DFT (r2SCAN) run on BaZn2O3 (Cmc2_1) finished: calculated VBM–CBM gap = 2.32 eV
hybrid DFT (HSE06) run on AgZn3GaS5 (P1) finished: calculated VBM–CBM gap = 2.91 eV
G0W0 with spin-orbit coupling run on Ga4GeSb2Te (I-42m) finished: calculated VBM–CBM gap = 0.62 eV
hybrid DFT (HSE06) run on RbAg2AsS4 (I-42m) finished: calculated VBM–CBM gap = 1.70 eV
G0W0 with spin-orbit coupling run on Ca2Nb2O7 (calcium pyroniobate) (C2/m) finished: calculated VBM–CBM gap = 6.56 eV [experiment: Ca2Nb2O7 (phase not stated): band gap = 4.3 eV (powder)]
HSEsol run on scheelite-type CaZnF4 finished: calculated VBM–CBM gap = 7.70 eV
hybrid DFT (HSE06) run on LiAlAs2O7 (C2) finished: calculated VBM–CBM gap = 5.63 eV
G0W0 with spin-orbit coupling run on K2HfO3 (P63/mcm) finished: calculated VBM–CBM gap = 6.50 eV
hybrid DFT (HSE06) run on Na2HfSi2O7 (P-1) finished: calculated VBM–CBM gap = 6.48 eV
hybrid DFT (HSE06) run on BaMgTe2O7 (Ama2) finished: calculated VBM–CBM gap = 3.93 eV
hybrid DFT (HSE06) run on Sr3AlN3 (P63/m) finished: calculated VBM–CBM gap = 1.37 eV
hybrid DFT (HSE06) run on Cu2Al2Te3S (C2) finished: calculated VBM–CBM gap = 2.05 eV
hybrid DFT (HSE06) run on Ba3Fe2O6 (I4/mmm) finished: calculated VBM–CBM gap = 2.99 eV
DD-RSH-CAM with spin-orbit coupling run on UTiNb2O10 (Fddd) finished: calculated VBM–CBM gap = 5.55 eV
hybrid DFT (HSE06) run on BeP2N4 (R-3) finished: calculated VBM–CBM gap = 5.62 eV
hybrid DFT (HSE06) run on NaInSn2 (P212121) finished: calculated VBM–CBM gap = 0.56 eV
DD-RSH-CAM with spin-orbit coupling run on CsPbLaF6 (Imm2) finished: calculated VBM–CBM gap = 8.53 eV
hybrid DFT (HSE06) run on ordered Ga0.5Al0.5Te (P-6m2) finished: calculated VBM–CBM gap = 1.73 eV
hybrid DFT (HSE06) run on Na2ZnSiTe4 (I-42m) finished: calculated VBM–CBM gap = 1.22 eV
hybrid DFT (HSE06) run on Ba3B2N4 (barium nitridoborate) (P2_12_12_1) finished: calculated VBM–CBM gap = 3.59 eV
hybrid DFT (HSE06) run on eitelite Na2Mg(CO3)2 finished: calculated VBM–CBM gap = 6.53 eV
G0W0 with spin-orbit coupling run on chalcopyrite LiGaTe2 (I-42d) finished: calculated VBM–CBM gap = 2.71 eV [experiment: band gap = 2.31 eV (chalcopyrite)]
r2SCAN+rVV10 run on Ag2BeGeTe4 (I-4) finished: calculated VBM–CBM gap = 0.57 eV
DD-r2SCANH with spin-orbit coupling run on PdPS (Pbcn) finished: calculated VBM–CBM gap = 1.53 eV [experiment: optical gap = 1.38 eV (single crystal, 298 K, optical transmission)]
hybrid DFT (HSE06) run on Ag3CdI3 (C2/m) finished: calculated VBM–CBM gap = 1.04 eV
hybrid DFT (HSE06) run on Li4Ca2MgGe2N6 (C2/m) finished: calculated VBM–CBM gap = 4.16 eV
hybrid DFT (HSE06) run on SiTe (R-3m) finished: calculated VBM–CBM gap = 0.00 eV [experiment: SiTe (amorphous): optical gap = 1.24 eV (mobility edge to mobility edge transition, pump-probe reflectivity)]
DD-r2SCANH with spin-orbit coupling run on SrZrO3 (Cmcm) finished: calculated VBM–CBM gap = 6.13 eV
hybrid DFT (HSE06) run on GeO2 (Fdd2) finished: calculated VBM–CBM gap = 5.46 eV [experiment: GeO2 (rutile, P42/mnm): band gap = 4.6 eV]
DFT (r2SCAN) run on Li3Pb (Fm-3m) finished: calculated VBM–CBM gap = 0.00 eV
DFT (r2SCAN) run on NaCu3S3 (R-3m), no spin finished: calculated VBM–CBM gap = 0.00 eV
hybrid DFT (HSE06) run on Ag2SnSeS2 (Cmc2_1) finished: calculated VBM–CBM gap = 1.14 eV